Within mBEEF, Ta2VW3 (P4/mmm) (remark: doubtful: it includes the strain energy of another functional's geometry) is found to have a formation energy per atom of -0.08 eV per atom. Within r²SCAN+rVV10, a neutral As interstitial in TlMnAsI6 (P312) (27-atom cell) is found to have a total spin moment m_s of the cell of 14 μ_B and a maximum site-projected spin moment of 4.607 μ_B.